Calculated properties

Q: What does r2SCAN-D4/SMD//B3LYP-D4 give for the aqueous oxidation of the Ge-Ge bond of Ge(OGeH3)(GeH3)2-GeH3 (a cluster model of germanium under its native oxide) by peracetic acid (3 further explicit waters, etchant at 1 mol/L, multistep oxidation) (remark: this method missed its lab check; the change with temperature is unreliable; ωB97M-V's barriers for Ge and SiGe are far above those from measured etch rates)?
A: The log10 k (Eyring, per bond, k in s⁻¹, 80 °C, 1 M etchant) is -1.2.

Task: estimate the HSE06 ΔSCF on r2SCAN+rVV10 geometries result for a C atom (in C2H6N; bonded to 3 H and N; one of 2 alike) of reacted SiMe2(NMe2)2 (split into C4H12NSi (on Ga and O) and C2H6N (on Ga)) on pristine (010) facet of β-phase Ga$_2$O$_3$ (coverage 0.73 per nm²) (remark: not checked against measurements; the surface is metastable, as it has a lower form; other products may be lower).
Answer: C 1s photoemission peak shift on the binding-energy scale, taking C coordinated to 3 H and one N in vapor-phase SiMe2(NMe2)2 as zero 0.24 eV

Q: What does RPBE//rev-vdW-DF2 give for the reaction TiCpCl3(g) + 3 SiH3Cl(g) → TiSi2(s) + CpH(g) + SiCl2(g) + 2 H2(g) + 4 HCl(g) (remark: this method missed its lab check, putting depositions too far uphill)?
A: The ΔE$_{elec}$ of reaction is 4.80 eV, the ΔG at 200 °C with each gas at 1 bar is 2.31 eV, the ΔG at 300 °C with each gas at 1 bar is 1.83 eV and the ΔG at 400 °C with each gas at 1 bar is 1.34 eV.

Q: What does ωB97M-V//r2SCAN+rVV10 give for bare m-HfO$_2$(001) with adsorbed SiH$_3$(NiPr$_2$) (coverage 0.95 per nm², intact) (remark: not checked against measurements; the surface is metastable, as it has a lower form; at best metastable, as a reacted form is lower in r2SCAN+rVV10; a bond of the surface opens)?
A: The ΔE$_{ads}$ (negative means binding) is -2.24 eV.

Q: What does GGA-PBEsol give for the band of the bend of CH bonded to two C and Hf (mixed with the C-C stretch of CH bonded to two C and Hf; the highest in wavenumber of 7 such; 2 modes per cell) at the reacting site after the step O-H* + Hf(MeCp)2Me(OMe) → O-Hf(MeCp)Me(OMe)* + MeCpH on α-cristobalite SiO2(101) with 4.9 single silanols per nm² (1.6 nm² cell) (remark: such values missed their lab check in r2SCAN+rVV10; the product may have lower forms)?
A: The intensity-weighted mean harmonic frequency is 1397 cm⁻¹.

Task: estimate the r2SCAN with half a core hole result for an O atom (neighbours Zn at 1.95 Å (which has 4 O), Zn at 1.96 Å (4 O), Zn at 2.01 Å (4 O), In at 2.28 Å (7 O)) in amorphous indium-zinc oxide (1:2 In:Zn) (defect-free, quenched sample 3, 1 eV broadening, energy scale calibrated to ZnO's measured peak) (remark: not checked against measurements; a learned potential made the glass).
Answer: O K-edge σ$_{abs}$ at peak 1 of 2 0.97 Mb and oxygen K-edge photoabsorption cross section at peak 2 of 2 1.18 Mb

Task: estimate the r²SCAN result for rhodium interstitial in amorphous Si$_4$O$_5$N$_2$ (charge +1, mean over cells' lowest sites) (remark: a learned potential made the glass).
Answer: Q$_B$(Rh) 0.39 e and total spin moment of the cell 1 Bohr magnetons

Q: What does r2SCAN+rVV10 give for Nb cluster with 5 atoms on a free-standing MoS$_2$ single layer containing V_S at one in 16 top S sites (lowest flat-lying form) (remark: the flat form isn't level)?
A: The minimum intra-cluster Nb-Nb bond length is 2.46 Å, the closest contact with a surface S atom is 2.29 Å, the sum of the Bader charges of the cluster atoms is 3.05 e, the net spin magnetization of the cluster by Hirshfeld partitioning is 2.1 Bohr magnetons and the cluster adhesion energy referenced to the unrelaxed gas-phase cluster in its supported shape (positive means bound) is 10.80 eV.

Task: estimate the PW6B95-D3(BJ)//ωB97X-D3(BJ) result for the oxidative addition of CH$_3$CH$_2$I to Rh(C$_2$H$_4$)$_2$(acac) in the gas phase, giving Rh(C$_2$H$_4$)$_2$(C$_2$H$_5$)(acac)I (acac: acetylacetonate) (remark: the same calculation in ωB97M-V missed its lab check on activation energies; backside and radical paths weren't searched).
Answer: 298 K activation enthalpy for the singlet channel measured from the separated-reactant asymptote 129.6 kJ mol⁻¹

Task: estimate the r2SCAN-D4/SMD//B3LYP-D4 with no outer waters result for [Hf(C$_2$H$_4$NO$_2$)(OH)$_5$]²⁻ + C$_2$H$_5$NO$_2$ ⇌ [Hf(C$_2$H$_4$NO$_2$)$_2$(OH)$_4$]²⁻ + H$_2$O in water (ligand, in any protonation state: glycinate) (remark: not checked against measurements, and ωB97M-V/SMD's mean absolute error on binding constants is 9.3 log units).
Answer: log K at 25 °C 2.5

Task: estimate the r2SCAN+rVV10 result for the band of the rock of CH3 bonded to N (the 2nd highest in wavenumber of 3 such; 3 modes per cell) at the reacting site after the step S-H* + Hf(NMe2)4 → S-Hf(NMe2)3* + HNMe2 on Ge(100)-(2×1) surface made up of H–Ge–Ge–SH dimers with all SH groups on one side of the row (1.3 nm² cell) (remark: the product may have lower forms).
Answer: intensity-weighted mean harmonic frequency 1149 cm⁻¹ and harmonic wavenumber with deuterium substituted for hydrogen 924 cm⁻¹

Task: estimate the HSE06 at r2SCAN's lattice result for a defect pair of a Si-on-Zr substitution and a C-on-O substitution in m-ZrO$_2$ (charge -2, at a 4-fold site of O, C1 symmetry) (remark: the structure may be metastable in r2SCAN).
Answer: average distance between the defect Si atom and 3 neighboring O atoms 1.681 Å and C–Si bond length at the defect 1.817 Å

Task: estimate the RPBE//rev-vdW-DF2 result for the surface reaction SiHCl$_3$* → SiHCl$_2$* + Cl* on the (110) face of CsCl-type RuSi with mixed Ru–Si termination and 16.5 preadsorbed Ru per nm² (0.97 nm² cell) (remark: the surface itself rearranges; the program warned about an electronic state; an adsorbed state may be short-lived; the saddle is mainly another motion than the bond's breaking; further bonds break past the saddle).
Answer: reverse E$_a$ relative to isolated adsorbed products 2.41 eV

Q: What does PBEsol ΔSCF on r2SCAN+rVV10 geometries give for a surface Zn atom (bonded to 3 O, and to C of the adsorbate; 1.1 Å below the adsorbate-free surface's top heavy atom) beside intact adsorbed C2H4 on hydroxylated (0001) surface of wurtzite ZnO with 5.6 bridging OH groups per nm² (coverage 0.92 per nm²) (remark: the slab has an unscreened polarization field; the slab's own field lowers the top's lines by roughly 0.2 eV against the substrate's; a bond of the surface opens)?
A: The Zn 2p3/2 relative binding energy (substrate line set to zero) is -0.32 eV.

Task: estimate the HISS result for oxygen interstitial in a-In$_2$O$_3$ (at a site where it rests at charge 0 as a peroxide ion, with O bonded to In at 2.12 Å, In at 2.20 Å, and O bonded to In at 2.17 Å, In at 2.21 Å, Fermi level at the conduction band minimum, against ½O2) (remark: a learned potential made the glass; not checked against measurements, and a related check on crystals missed; a single hole may be bound too weakly; one site in one model; includes a lasting rearrangement of the glass).
Answer: E$_f$ (q = -1) 0.62 eV

Q: What does r2SCAN+rVV10//rev-vdW-DF2 give for the reaction SiH3N(CH3)2* → SiH2N(CH3)2* + H* on Si-terminated tetragonal MoSi2(112) precovered with 3.6 (Cp) per nm² (1.65 nm² cell) (remark: the same calculation in rev-vdW-DF2 missed its lab check on clean surfaces' barriers; the layer rearranges into a higher form than its reference, and a lower one may exist; the search may have missed a lower arrangement of the layer; it binds differently on the clean surface; the clean surface's cell may differ in width)?
A: The coverage-induced shift of the transition-state energy from its clean-surface value, both relative to the gas phase is 1.56 eV.

Q: What does binary-encounter-Bethe (BEB) theory on G0W0 levels//ωB97X-D3(BJ) give for gaseous BH3(PH3) (name: trihydrido(phosphine)boron) (remark: not checked against measurements)?
A: The total ionization cross section at an incident electron energy of 12 eV is 0.204 Å², the total ionization cross section at an incident electron energy of 15 eV is 1.32 Å², the total ionization cross section at an incident electron energy of 20 eV is 3.47 Å², the total ionization cross section at an incident electron energy of 30 eV is 6.33 Å², the total ionization cross section at an incident electron energy of 50 eV is 8.19 Å² and the total ionization cross section at an incident electron energy of 70 eV is 8.32 Å².

Q: What does DD-PBE0 on HSE06 geometries give for a defect pair of a vacant Al site and a Sc-on-Al substitution in 2H-AlN (charge 0, spin 3/2, about Cs symmetry, nucleus: Sc with 4 N at 2.00 to 2.11 Å, part of the defect, 4.44 Å from the atom with the most spin) (remark: not checked against measurements)?
A: The nuclear quadrupole coupling constant of ⁴⁵Sc is -18.9 MHz.

Task: estimate the rev-vdW-DF2 result for the reaction Ru(cymene)(tmm)* → Ru(cyclo[C(C(CH3)2)CHCHC(CH3)CHCH])(tmm)* + H* on Ru(0001) precovered with 7.5 CO per nm² (1.59 nm² cell, cymene: p-cymene, tmm: trimethylenemethane) (remark: the barrier may be far too high, as the path may not begin at the reactant's lowest pose).
Answer: d(C–H) at the transition state for the bond being cleaved 1.60 Å, magnitude of the imaginary frequency at the transition state in the rigid-slab approximation 936 cm⁻¹, Bader charge on the adsorbate in the transition state (net) 0.26 e and zero-point energy contribution to the forward activation barrier -0.17 eV

Task: estimate the r²SCAN result for a K-on-Nb substitution in B-Nb$_2$O$_5$ [C2/c].
Answer: Bader charge of the K atom in charge state +4 0.88 e, Bader charge of the K atom in charge state +3 0.87 e, Bader charge of the K atom in charge state 0 0.85 e, Bader charge of the K atom in charge state -1 0.85 e, Bader charge of the K atom in charge state -2 0.84 e and Bader charge of the K atom in charge state -4 0.83 e

Task: estimate the RPBE//r2SCAN+rVV10 result for the reaction Al* + 3 HCl(g) + THF(g) → Al vacancy holding 3 H + AlCl3(THF)(g) at a top Al atom (originally bonded to 3 O) on clean α-Al$_2$O$_3$(0001) surface (1.37 nm² cell) (remark: not checked against measurements).
Answer: overall reaction energy per atom removed -2.30 eV

Q: What does rev-vdW-DF2 give for the band of the C-H stretch of CH3 bonded to Si (the higher in wavenumber of 2 such; one mode per cell) at the reacting site after the step SiMe3(NMe2) → SiMe3* + NMe2* on bare β-Si3N4(0001) (1.5 nm² cell) (remark: such values missed their lab check in r2SCAN+rVV10; the product may have lower forms)?
A: The vibrational frequency in the harmonic approximation is 3037 cm⁻¹.

Task: estimate the ωB97X-D3(BJ) result for the activated complex in the gas-phase protolytic reaction Al(CH$_3$)$_2$Cl + HN(CH$_3$)$_2$ → Al(N(CH$_3$)$_2$)(CH$_3$)Cl + CH$_4$ (singlet path).
Answer: length of the developing hydrogen–carbon bond 1.40 Å and Mayer bond order of the incipient H···C bond 0.47

Task: estimate the r2SCAN+rVV10 result for a Ni interstitial in stibnite Sb$_2$S$_3$ (remark: a lower state may be missing).
Answer: number of unpaired spins in charge state +3 1, number of unpaired spins in charge state +2 0.0, number of unpaired spins in charge state +1 1, number of unpaired spins in charge state 0 0.0 and number of unpaired spins in charge state -2 0.0